Calculated properties

* MnAgAl2 (space group P4/mmm, no. 123), neutral Mn on the Ag site (Mn_Ag), cell size N_atoms = 32: r2SCAN N(E) within ~0.4 eV of EF 0.387 states/eV per atom, spin polarization ratio near the Fermi energy -21.07 %, total spin moment per cell 27.23 μ_B, max. atomic spin moment ms 3.838 μ_B
* Hf2N2O (space group P21/m), (010) surface, 5.1 Å film: HISS conduction band minimum below the vacuum level 1.98 eV
* RuRhAlSi(110) (space group F-43m, no. 216), 10.4 Å thick film: r2SCAN+D3(BJ) electron work function 4.93 eV
* LaRuSbO6 (space group P312), (11-20) surface, 10.5 Å film: N12 net magnetization 0.11 μB/atom
* beta1-potassium hexafluorouranate(IV): M11 calculated highest occupied to lowest unoccupied eigenvalue gap 9.453 eV, max. atomic spin moment ms 1.975 μ_B
* Y4In2O (space group P2_1/m, no. 11), O-site C (C_O), 1-in-4 replacement: LDA N(E) within ~0.4 eV of EF 0.750 states/eV per atom
* Hf3S5Te (space group P31m, no. 157), freestanding sheet, thickness 1 layer: mBEEF electron band mass 0.44 m0
* RbScS2, (11-20)-oriented slab, thickness ≈ 10 Å, Na substituted for the outermost Rb: PBEsol conduction band minimum below the vacuum level 3.37 eV
* In2AlAs2Sb (space group Cm, no. 8), As-site Si (Si_As) (next to 1 Al and 3 In), 1-in-12 replacement: TM calculated largest spacing between adjacent energy levels near the Fermi level 0.293 eV, calculated highest occupied to lowest unoccupied eigenvalue gap 0.000 eV
* HfVF6 (space group Fm-3m, no. 225), vanadium-site Ti (Ti_V), 1-in-4 replacement: r2SCAN substitution energy E_sub 0.04 eV
* Mn4Fe2GeSi (space group P-4m2), neutral Fe-on-Si antisite, 32-atom cell: optPBE-vdW (remark: doubtful) N(E) within ~0.4 eV of EF 0.798 states/eV per atom, spin polarization ratio near the Fermi energy 59.94 %, total spin moment per cell 20.01 μ_B, max. atomic spin moment ms 2.769 μ_B
* Zn6TeS5 (space group P31m, no. 157): DD-r2SCANH calculated band gap 3.21 eV
* Ta5VCN5 (space group P3m1, no. 156), vanadium-site Sn (Sn_V), 1-in-4 replacement: r2SCAN lattice constant a 2.947 Å, unit cell dimension c 17.11 Å, average nearest-neighbor distance at the 6-coordinate dopant site 2.265 Å, relative change in volume per atom 1.690 %
* TaW2Mo4(010) (space group Cm, no. 8), 4.7 Å thick film: PBEsol N(E) within ~0.2 eV of EF 1.247 states/eV per atom
* Ag2In2SO3 (space group Pm, no. 6), neutral Ag vacancy defect (Vac_Ag) (next to 1 O and 1 S), 32-atom supercell, referenced to the pure elements: SevenNet-l3i5 (machine-learned potential) formation energy 0.10 eV
* In6GaN2As5 (space group Cm, no. 8): LDA N(E) within ~0.4 eV of EF 0.120 states/eV per atom
* TaCo2Al5(100) (space group I4/mmm, no. 139), 3.9 Å thick film: PBEsol electron work function 4.46 eV
* TaNb4Ge3 (space group C2/c, no. 15), neutral Ta on the Nb site (Ta_Nb), 32-atom supercell, referenced to the pure elements: PET-MAD-S 1.6 (machine-learned potential) formation energy 0.25 eV
* In4Au8BiSb3 (space group Fmm2): r2SCAN D_calc 11.62 g/cm3, nearest-neighbor distance averaged over all atoms 2.839 Å, lattice constant a 8.650 Å, b 11.26 Å, unit cell dimension c 15.31 Å, mean separation ⟨d⟩ between bismuth and its 6 closest neighbors 2.964 Å
* Cs2Li2TiO4 (space group P-1, no. 2), neutral O vacancy defect (Vac_O) (site 3 of 4), cell size N_atoms = 36: r2SCAN average outward breathing displacement of the defect's nearest neighbours 0.140 Å, maximum atomic displacement in the host lattice 0.189 Å
* Sc2AsTe (space group P6_3/mmc, no. 194), neutral native As interstitial (As_i), cell size N_atoms = 32: HSEsol (remark: doubtful: the average over energy may be far from the value at the Fermi level itself, and can even change the other way) N(E) within ~0.4 eV of EF 0.386 states/eV per atom
* In3Te4 (space group R-3m, no. 166), Te-site B (B_Te) (3-fold site), 1-in-16 replacement: PET-MAD-S 1.6 (machine-learned potential) (remark: doubtful: it includes the strain energy of another functional's geometry) substitution energy E_sub 3.55 eV
* MgRh4Zn3(11-20) (space group R-3m, no. 166), 8.5 Å thick film: PBEsol electron work function 4.71 eV
* CaP4(010) (space group P2_1/c, no. 14), 7.7 Å thick film: PBEsol surface energy γ 0.83 J m⁻²